Computed values

According to RPBE, a regular Si-O bond near the interface of Al2O3 on Si(001) (0.0 Å into the Si from interface 1, the upper (001) face of Si against Al2O3, total charge 0, reaction: Si-O + H2O → Si-OH + H-O) (remark: one path at one site in one model; the bonds that change differ from those named; not checked against measurements) has an energy barrier from the initial state to the transition state of 2.08 eV, a reverse activation energy of 0.76 eV and a reaction energy ΔEr (EFS − EIS) of 1.32 eV. According to r2SCAN with semicore states, an O atom (bonded to 2 In, 1 Ga and 1 Zn at 1.89 to 2.27 Å) in amorphous-phase InGaZnO4 (non-defective cell, melt-quench realization 7) (remark: such values missed their lab check; a learned potential made the glass) has a C_Q(¹⁷O) of -1.65 MHz. At the RPBE//rev-vdW-DF2 level, CHCHCHCHCCHC* → CCHCHCHCCHC* + H* on Rh(111) shows an ETS − EIS, with the adsorbed reactant as initial state of 0.49 eV. At the r2SCAN+rVV10 level, OH adsorbed on the clean Cu(111) surface (undissociated, 1.14 molecules/nm²) shows a shortest bond from adsorbate O to surface Cu of 2.00 angstrom and a largest change in d(O–H) from the free to the adsorbed molecule of -0.011 angstrom. According to ωB97M-V//ωB97X-D3(BJ), the gas-phase dissociation InMe2(NiPr2)⁻ → InMe2 + NiPr2⁻ (remark: not checked against measurements) has a ΔE_diss(0 K) of 2.25 eV. According to transition-state theory on optB88-vdW//r2SCAN+rVV10, the reaction O-H* + MoCl5 → O-MoCl4* + HCl at a full inhibitor layer of phenylphosphonic acid (bound by PhPO3H2 + OH* → PC6H6O3* + H2O; 3.4 per nm²) on amorphous SiO2 with 4.1 OH per nm² (1.45 nm² cell, gas at 10 Pa) (remark: not checked against measurements; from a constrained structure, not a true saddle; one patch of a glass that a learned potential made; the final products' energy is unknown; the slab has a lower form; with estimated vibrations) has a log10(net TOF / s⁻¹) at 250 °C, without competing reactions of -35.8, a log10(net TOF / s⁻¹) at 400 °C, without competing reactions of -28.0 and a log10(net TOF / s⁻¹) at 550 °C, without competing reactions of -23.0. According to rev-vdW-DF2, an adlayer of (CH3)3CN on Si-terminated hexagonal MoSi2(10-11) (1.78 nm² cell) (remark: the surface itself rearranges; at best metastable in rev-vdW-DF2; may be far too high, as forms that rebuild the surface were set aside) has a work function at a coverage of 5.1 per nm² of 2.75 eV and an average Bader charge per adsorbate at a coverage of 5.1 nm⁻² of -1.51 e. According to ωB97M-V//r2SCAN+rVV10 with a CCSD(T) cluster correction, the reaction C2H2(g) → C2H2* (addition to dangling bonds; one C atom bonds to each site) at the two atoms of one dimer (bare Ge and bare Ge) on otherwise H-covered Si(001)-2×1 (2.36 nm² cell) (remark: r2SCAN+rVV10 missed its lab check on barriers) has a forward reaction barrier from the adsorbed state of 0.42 eV, a transition-state energy relative to the separated reactants of -0.03 eV and a reverse activation energy of 2.10 eV. According to transition-state theory on r2SCAN+rVV10 (no better than guessing on published processes), the initial uptake of MoCl5 after the inhibitor diethyl disulfide (100 Pa; a full layer wherever it stays) on clean Mo(110) vs. a-Si3N4 bearing 4.3 NH2/nm² and 4.3 NH/nm² (precursor gas at 10 Pa) (remark: this method missed its lab check on sticking probabilities; first steps on ideal surfaces, not a film's selectivity; one patch of a glass that a learned potential made; the slab has a lower form; this approach missed its lab check on selectivity; uptake on Mo(110) is rough; uptake on Si3N4 may be too high) has an orders of magnitude by which uptake on Mo(110) is faster than on Si3N4 at 250 °C of 0.0, an orders of magnitude by which uptake on Mo(110) is faster than on Si3N4 at 400 °C of 0.1 and an orders of magnitude by which uptake on Mo(110) is faster than on Si3N4 at 550 °C of 0.5. According to optB88-vdW//rev-vdW-DF2, surface decomposition of CH3CHCH* to CH3CCH* + H* on the Al termination of θ-CuAl2(001) (remark: the same calculation in rev-vdW-DF2 missed its lab check) has an ETS − EIS, with the adsorbed reactant as initial state of 1.02 eV. According to r2SCAN, the H_i defect in cuprite Cu2O (most stable configuration on the diffusion path) (remark: not checked against measurements) has a relaxation volume of the defect with charge +1, electron chemical potential at the VBM of 0.9 Å³ and a relaxation volume in charge state +1 with the Fermi level at the conduction band minimum of 3.9 Å³. According to HSE06 on r2SCAN+rVV10 geometries, t-PbTiO3 with V_O at the 180° DW on (100) (epitaxially strained to SrTiO3 (a and b fixed), charge state q = +2, defect at fractional coordinates (0.5, 0.5, 0) of the non-polar parent cell, one defect per 65 Å² of wall) (remark: not checked against measurements; the defect partly reverses its neighbours; uncorrected for its images' field, which can attract the wall) has an Eb to the domain wall (positive if attractive) of 0.281 eV and a magnitude of ΔE between the domains on either side of the wall of 0.003 eV. At the LDA level, monoclinic (P21/c) Hf0.5Zr0.5O2 with In on 6.25% of the cation sites and Ta on 6.25% of the cation sites (stress-free, one quasi-random Hf14Zr14In2Ta2O64 cell) (remark: not checked against measurements) shows a ΔE vs. Pca2_1 of -36.9 meV per formula unit. According to PBEsol at r2SCAN's lattice, the F_i–Sn_Si center in diamond cubic Si (q = -1, C3v) has a length of the F–Si bond at the defect center in a supercell of 64 lattice sites with single-k-point sampling of 1.836 angstrom. At the HISS level, the Cu_Hf defect in monoclinic HfO2 (total magnetic moment 1 μB for q = 0 and 2 μB for q = -1, metastable configuration at q = 0) (remark: the same atoms are lower as another defect; may be a broken-symmetry spin state; the spin is unsure; such values missed their lab check) shows an emission FWHM at 0 K for electron capture in charge state 0 of 0.55 eV. According to LC-ωPBE-D3(BJ)/SMD//B3LYP-D4, the aqueous cleavage of the Ge-O bond of Ge(OGeH3)(OH)2-OGeH3 (a cluster model of GeO2) by F⁻ (3 further explicit waters, etchant at 1 mol/L, associative path) (remark: this method missed its lab check) has a free energy of the pre-reaction complex with respect to the isolated reactants at 25 °C of 25.8 kJ mol⁻¹, a first transition-state free energy referenced to the reactants at infinite separation (germanium–fluorine bond formation, 25 °C) of 36.5 kJ mol⁻¹, a Gibbs free energy of the intermediate (adduct) relative to the separated reactants at 25 °C of 25.4 kJ mol⁻¹, a free energy at 25 °C of the transition state TS2 for Ge–O cleavage with 2-fold H transfer relative to the reactants at infinite separation of 77.6 kJ mol⁻¹ and a Gibbs free energy change from the separated reactants to the product complex at 25 °C of 30.0 kJ mol⁻¹. At the rev-vdW-DF2 on r2SCAN+rVV10 geometries level, 1T-ZrS2 monolayer, free-standing, with adjacent upper-face and lower-face S vacancies at minimum separation and one Sn atom (remark: the same calculation in r2SCAN+rVV10 missed its lab check; may not be converged; the empty opening is metastable) shows a saddle-point energy for permeation relative to the free atom of -2.22 eV and an ETS for penetration vs. adatom on the pristine sheet of 0.45 eV. At the ωB97M-V//ωB97X-D3(BJ) level, the dipolar dissociation (DD) channel e⁻ + NHCl → H⁻ + [NCl]⁺ + e⁻ (gas phase) (remark: not checked against measurements) shows a thermochemical reaction threshold ΔE(0 K) of 13.36 eV. At the r2SCAN+rVV10 level, vacancy-compensated Sr-doped HfO2 (monoclinic, P21/c) with 3.12% Sr on cation sites and 1.56% vacancies on O sites (epitaxial constraint: polar phase (111), biaxial strain +1%, orientation of lowest energy for this phase, 1 SQS, Hf31SrO63) shows a volume per cation site of 32.97 Å³ and a mean in-plane stress (tensile positive) of -5.5 GPa. At the r2SCAN with HSE06 band edges level, the Zn_i defect in CuAu-I Ga0.5Al0.5As (ordered structure, atoms exchanged with the bulk elements) (remark: a lower state may be missing; not checked against measurements) shows a defect formation energy at mid-gap of 2.33 eV and a favoured charge state with the Fermi energy at the middle of the band gap of 2 e. At the transition-state theory on HSE06-D3(BJ)//r2SCAN+rVV10 level, pentanenitrile adsorbed on non-crystalline Al2O3 with 7.2 surface OH groups per square nanometer (1.11 nm² supercell, gas pressure 10 Pa) (remark: not checked against measurements; one patch of a glass that a learned potential made; the slab has a lower form) shows a common logarithm of the fraction of sites occupied by the intact molecule at equilibrium at 250 °C, disregarding reactions of -3.1. According to r2SCAN+rVV10//rev-vdW-DF2, the decomposition of adsorbed Mo(NH2)(CO)4 to adsorbed Mo(NH2)(CO)3 and CO over the Mo/N-terminated (001) surface of β-Mo2N (remark: this method puts whole depositions too far uphill) has a reaction energy relative to isolated adsorbed species, without coadsorbate interactions of -0.29 eV. According to r2SCAN, AlN (wurtzite), Li content 4.17% and Hf content 8.33% of cation sites (stress-free, Al42Hf4Li2N48 SQS supercell, one configuration) (remark: not checked against measurements) has a unit-cell edge length a of 3.156 angstrom and a lattice parameter c of 5.007 angstrom. According to PBEsol + Landauer transport, N impurity at the bcc Mo Σ9 (221)[1-10] symmetric tilt GB (interstitial segregant, 1.12 atoms/nm² of boundary) (remark: the same calculation in r2SCAN missed its lab check on pure metals' clean boundaries; may not be converged) has a change in specific resistance relative to the clean grain boundary of 0.017 fΩ m², an areal resistance of 0.863 fΩ m², a mean electron reflectivity of 51.6 % and a Landauer G/A of 0.5986 ×10¹⁵ S/m².